First-principles data

crystal  system  theory  remark  result
wurtzite-structure AlN containing 16.7 at.% calcium and 16.7 at.% titanium relative to total cations  (0001)-oriented film at +3% biaxial strain, single Al32Ca8Ti8N48 special quasirandom structure, lowest unconstrained polarization-switching path found for 48 formula units  DFT (LDA)  not checked against measurements  ferroelectric switching barrier 35.9 meV per formula unit
polar orthorhombic (Pca21) Hf0.5Zr0.5O2 with Al on 6.25% of the cation sites and Cl on 3.12% of the anion sites  stress-free, one Hf15Zr15Al2O62Cl2 SQS, most favourable unconstrained ferroelectric reversal path identified in a cell of 32 f.u.  DFT-PBEsol  not checked against measurements  ferroelectric switching barrier 31.3 meV per formula unit
polar orthorhombic HfO2 (space group Pca2_1) with 6.25% of the cations replaced by La and 6.25% by Ta  ε = -2% (biaxial), (001) film, Hf28La2Ta2O64 SQS supercell, uniform P reversal, oxygen moving across the cation planes via a Pbcm structure  r2SCAN+rVV10  not checked against measurements  ferroelectric switching barrier 135.3 meV per formula unit; total energy change on polarization reversal with the dopant configuration frozen 0.5 meV per formula unit; half of the polarisation reversal 2P_s along the c-axis 67.6 μC/cm²
Pca2₁ Hf0.75Zr0.25O2 with 6.25% Ca on cation sites, compensated by vacancies on 3.12% of O sites  stress-free, one Hf23Zr7Ca2O62 SQS, most favourable unconstrained ferroelectric reversal path identified in a cell of 32 f.u.  DFT-r2SCAN  not checked against measurements  ferroelectric switching barrier 30.9 meV per formula unit
Pca2₁ HfO2 with 12.5% Ho on cation sites, compensated by vacancies on 3.12% of O sites  stress-free, single Hf28Ho4O62 special quasirandom structure, collective polarization reversal through the nonpolar tetragonal intermediate  DFT (LDA)  not checked against measurements  ferroelectric switching barrier 32.1 meV per formula unit; total energy change on polarization reversal with the dopant configuration frozen 31.5 meV per formula unit; half of the polarisation reversal 2P_s along the c-axis 38.3 μC/cm²
wurtzite AlN with Li on 16.7% of the cation sites and P on 16.7% of the cation sites  stress-free, one quasi-random Al32Li8P8N48 cell, uniform polarization reversal through the layered hexagonal structure  r2SCAN+rVV10  not checked against measurements  ferroelectric switching barrier 213.2 meV per formula unit; total energy change on polarization reversal with the dopant configuration frozen 4.1 meV per formula unit; half of the polarisation reversal 2P_s along the c-axis 137.5 μC/cm²
Pca2₁ Hf0.75Zr0.25O2 with 6.25% Mg on cation sites, compensated by vacancies on 3.12% of O sites  σ = 0, one Hf23Zr7Mg2O62 SQS supercell, coherent polarization reversal with polar/spacer layer exchange  HSE06 on r2SCAN+rVV10 geometries  not checked against measurements  ferroelectric switching barrier 57.2 meV per formula unit
polar orthorhombic (Pca21) ZrO2 with Mg on 3.12% of the cation sites and Ta on 6.25% of the cation sites  stress-free, one quasi-random Zr29Ta2MgO64 cell, lowest unconstrained path found for polarization reversal in 32 formula units  r2SCAN+rVV10  not checked against measurements  ferroelectric switching barrier 35.0 meV per formula unit
polar orthorhombic (Pca21) ZrO2 with La on 6.25% of the cation sites and compensating vacancies on 1.56% of the O sites  (001) film at -3% biaxial strain, one quasi-random Zr30La2O63 cell, uniform polarization reversal with oxygen crossing the cation planes, through Pbcm  DFT-r2SCAN  not checked against measurements  ferroelectric switching barrier 104.1 meV per formula unit; total energy change on polarization reversal with the dopant configuration frozen 6.4 meV per formula unit; half of the polarisation reversal 2P_s along the c-axis 62.7 μC/cm²
wurtzite-structure GaN containing 12.5 at.% beryllium and 12.5 at.% hafnium relative to total cations  no applied stress, one quasirandom Ga36Be6Hf6N48 supercell, single-domain homogeneous reversal by way of the h-BN-type structure  DFT (LDA)  not checked against measurements  ferroelectric switching barrier 321.8 meV per formula unit; total energy change on polarization reversal with the dopant configuration frozen -1.3 meV per formula unit; half of the polarisation reversal 2P_s along the c-axis 129.2 μC/cm²
Pca2₁ HfO2 with 6.25% Er on cation sites, compensated by vacancies on 1.56% of O sites  ε = -2% (biaxial), (001) film, Hf30Er2O63 SQS supercell, uniform P reversal, oxygen moving across the cation planes via a Pbcm structure  r2SCAN+rVV10  not checked against measurements  ferroelectric switching barrier 145.0 meV per formula unit; total energy change on polarization reversal with the dopant configuration frozen 2.4 meV per formula unit; half of the polarisation reversal 2P_s along the c-axis 66.6 μC/cm²
polar orthorhombic HfO2 (space group Pca2_1) with 6.25% of the cations replaced by Al and 6.25% by Nb  (001)-oriented film at 0% biaxial strain, single Hf28Al2Nb2O64 special quasirandom structure, lowest unconstrained polarization-switching path found for 32 formula units  DFT-PBEsol  not checked against measurements  ferroelectric switching barrier 41.2 meV per formula unit